Calculated properties

Cd2MgS4Zn (P3m1) | SevenNet-0+D3(BJ) (machine-learned potential) | lowest optical phonon at the zone centre (negative if imaginary): 36.40 cm⁻¹